Q: What does ωB97X-D3(BJ) give for gaseous PbI3 (name: lead triiodide)?
A: The Pb-I distance (center to ligand) is 2.731 Å, the smallest I-Pb-I angle is 109 degrees and the largest I-Pb-I angle is 110 degrees.